First-principles data

BaZnGa2Sn (#44) by r²SCAN → C44 36.8 GPa, C55 28.9 GPa, C66 36.2 GPa
Ca3La2Au4 (P21/c) by r²SCAN → bare plasma frequency ω_pl 1.92 eV, square root of the mean-square Fermi velocity 2.36 ×10⁵ m/s, bulk resistivity × electron mean free path 34.0 ×10⁻¹⁶ Ω m², minimum unscreened plasma frequency 1.83 eV, maximum plasma frequency 2.03 eV, resistivity scaling figure of merit ρλ for the best axis 31.5 ×10⁻¹⁶ Ω m²
TaP2O7 (#4) by r²SCAN → on-site magnetic moment m_Ta 0.41 μB
Na3LaI6 (C2) by r2SCAN+rVV10 → average QTAIM atomic volume of Na 10.1 Å³, average QTAIM atomic volume of La 22.9 Å³, average QTAIM atomic volume of I 55.2 Å³
WMoSe3S (P3m1) by r2SCAN+rVV10 → average QTAIM atomic volume of W 14.1 Å³, average QTAIM atomic volume of Mo 13.3 Å³, average QTAIM atomic volume of Se 23.6 Å³, average QTAIM atomic volume of S 21.9 Å³
FeAt3O9 (#173) by r²SCAN → mean net atomic charge of Fe from Bader analysis 1.90 e, mean net atomic charge of At from Bader analysis 2.78 e, mean net atomic charge of O from Bader analysis -1.14 e
Mn3Cr3V2O16 (#1) by r2SCAN+U → B/G 1.73, speed of longitudinal sound waves 7.08 km/s, shear wave velocity 4.05 km/s, v_m 4.50 km/s, Debye temperature θ_D 612 K, minimum lattice thermal conductivity κ_min 1.8 W/(m K)
NaV3(PO4)3 (#46) by r2SCAN+U → maximum sphere-projected spin moment 1.85 μB, average spin splitting in the highest 1 eV of occupied states 0.003 eV, splitting between spin-up and spin-down bands averaged over the bottom 1 eV of empty states 0.009 eV, energy by which the best altermagnetic configuration is favored over the best non-altermagnetic one 0.6 meV per magnetic atom
La3O3(PO4) (#12) by r2SCAN shifted to the HSE06 gap → long-wavelength index of refraction 1.83, high-frequency dielectric constant 3.36, n(589 nm) 1.86, birefringence Δn at long wavelengths 0.038, birefringence value (Δn) at λ = 589 nm 0.040, Abbe coefficient 48
Ca3PbBr6Cl2 (#12) by r2SCAN + spin-orbit coupling → spin-orbit-induced spin splitting in the valence band 0.00 meV, VB spin-splitting coefficient α 0.00 eV Å, SOC-induced conduction-band spin splitting 0.00 meV, k-linear conduction-band spin-splitting coefficient 0.00 eV Å
ScTaNi4Al2 (#123) by r²SCAN → real permittivity ε′ at 633 nm 7.8, imaginary part of the relative permittivity at 633 nm 12
Lu2(SO4)3 (#167) by HSE → calculated VBM–CBM gap 7.79 eV